Simulation summary

- tetragonal HfNb2Si2 in P4/mbm, No. 127, (100) surface plane, film 6.8 angstroms in thickness: DFT (r2SCAN) specific surface energy 2.76 J/m2
- tetragonal Al2CuNi3 in P4/mmm, No. 123, (110) surface plane, film 8.2 angstroms in thickness: hybrid DFT (HSE06) (remark: doubtful: it includes the strain energy of another functional's geometry) specific surface energy 1.68 J/m2
- tetragonal CoNi3Sc4 in P4/mmm, No. 123, (110) surface plane, film 4.4 angstroms in thickness: PET-OMat-S (machine-learned potential) specific surface energy 1.20 J/m2
- tetragonal ordered Hf0.8Ti0.2N in I4/m, No. 87, (110) surface plane, film 5.0 angstroms in thickness: hybrid DFT (HSE06) (remark: doubtful: it includes the strain energy of another functional's geometry) specific surface energy 2.30 J/m2
- monoclinic Ag4In2Zn in C2/m, No. 12, (100) surface plane, film 11.9 angstroms in thickness: r2SCAN+SOC (remark: doubtful: it includes the strain energy of another functional's geometry) specific surface energy 0.78 J/m2
- orthorhombic CuPd2Pt in Cmcm, No. 63, (110) surface plane, film 10.8 angstroms in thickness: PET-OMAD-S (machine-learned potential) specific surface energy 2.12 J/m2
- trigonal In2TaTi3 in P-3m1, No. 164, (11-20) surface plane, film 9.3 angstroms in thickness: HISS (remark: doubtful: it includes the strain energy of another functional's geometry) specific surface energy 1.95 J/m2
- HfIrCoAl in F-43m, (110) surface, 6.5 Å film: hybrid DFT (HSE06) (remark: doubtful: it includes the strain energy of another functional's geometry) specific surface energy 2.32 J/m2
- orthorhombic Ge2ScY in Pmc21, No. 26, (110) surface plane, film 9.4 angstroms in thickness: SOGGA (remark: doubtful: it includes the strain energy of another functional's geometry) specific surface energy 1.49 J/m2
- tetragonal B2Nb3 in P4/mbm, No. 127, (101) surface plane, film 8.7 angstroms in thickness: BEEF-vdW (remark: doubtful: it includes the strain energy of another functional's geometry) specific surface energy 3.43 J/m2
- B-O5Ta2, (001) surface plane, film 8.0 angstroms in thickness: DFT-PBEsol specific surface energy 1.63 J/m2
- FePt2Au in R-3m, (11-20) surface, 5.5 Å film: HSE12s (remark: doubtful: it includes the strain energy of another functional's geometry) specific surface energy 1.48 J/m2
- trigonal CsKNa2Te2 in P-3m1, No. 164, (10-10) surface plane, film 9.3 angstroms in thickness: DFT-PBEsol specific surface energy 0.48 J/m2
- monoclinic MgZr2 in C2/m, No. 12, (10-11) surface plane, film 10.9 angstroms in thickness: r2SCAN+SOC (remark: doubtful: it includes the strain energy of another functional's geometry) specific surface energy 1.45 J/m2
- orthorhombic InNZr2 in Cmcm, No. 63, (001) surface plane, film 9.2 angstroms in thickness: HSEsol (remark: doubtful: it includes the strain energy of another functional's geometry) specific surface energy 1.44 J/m2
- monoclinic Fr2I5Na3 in C2/m, No. 12, (010) surface plane, film 4.9 angstroms in thickness: HSE03 (remark: doubtful: it includes the strain energy of another functional's geometry) specific surface energy 0.10 J/m2
- Cs5CuAs2 in R-3m, (10-10) surface, 7.1 Å film: DFT (r2SCAN) specific surface energy 0.23 J/m2
- orthorhombic CoFe3Mn in Imm2, No. 44, (010) surface plane, film 3.5 angstroms in thickness: hybrid DFT (HSE06) (remark: doubtful: it includes the strain energy of another functional's geometry) specific surface energy 1.02 J/m2
- MgYZn in P-62m, (10-10) surface, 19.3 Å film: BLYP (remark: doubtful: it includes the strain energy of another functional's geometry) specific surface energy 0.90 J/m2
- tetragonal Ge2LaMgRh in I-4m2, No. 119, (100) surface plane, film 12.5 angstroms in thickness: DFT-PBEsol specific surface energy 1.41 J/m2
- A15 Mo, (001) surface plane, film 5.6 angstroms in thickness: hybrid DFT (HSE06) (remark: doubtful: it includes the strain energy of another functional's geometry) specific surface energy 3.35 J/m2; vs measured: Mo (Im-3m): mean surface energy 2.6 J/m²
- tetragonal GaPdZr2 in P4/mmm, No. 123, (110) surface plane, film 8.5 angstroms in thickness: DFT-PBEsol specific surface energy 1.73 J/m2
- Sc2O in I41/amd, (101) surface, 11.9 Å film: SCAN+rVV10 (remark: doubtful: it includes the strain energy of another functional's geometry) specific surface energy 1.83 J/m2
- hexagonal Gd2O3 in P-3m1, (0001) surface, 17.5 Å film: DFT (r2SCAN) (remark: doubtful: it includes the strain energy of another functional's geometry) specific surface energy 0.87 J/m2
- CaCo2As2 in P4/nmm, (100) surface, 4.0 Å film: DFT-PBEsol specific surface energy 0.99 J/m2
- SrO3 in Aea2, (100) surface, 17.6 Å film: DFT (LDA) (remark: doubtful: it includes the strain energy of another functional's geometry) specific surface energy 0.61 J/m2
- trigonal P2Sr3 in P-3m1, No. 164, (10-10) surface plane, film 4.4 angstroms in thickness: mBEEF (remark: doubtful: it includes the strain energy of another functional's geometry) specific surface energy 1.10 J/m2
- monoclinic Co2Ni2Ru in C2/m, No. 12, (100) surface plane, film 10.8 angstroms in thickness: optPBE-vdW (remark: doubtful: it includes the strain energy of another functional's geometry) specific surface energy 2.43 J/m2
- Al5P2AsSb2 in Imm2, (100) surface, 8.2 Å film: DFT (r2SCAN) specific surface energy 0.75 J/m2
- tetragonal GaInLaY in P4mm, No. 99, (110) surface plane, film 5.2 angstroms in thickness: DFT (r2SCAN) specific surface energy 0.93 J/m2
- rhombohedral BiKSeTe in R3m, No. 160, (11-20) surface plane, film 6.6 angstroms in thickness: PET-OMAD-S (machine-learned potential) specific surface energy 0.46 J/m2
- RbNiBr3 in P63/mmc, (10-10) surface, 12.5 Å film: optPBE-vdW (remark: not the ground state; doubtful: it includes the strain energy of another functional's geometry) specific surface energy 0.21 J/m2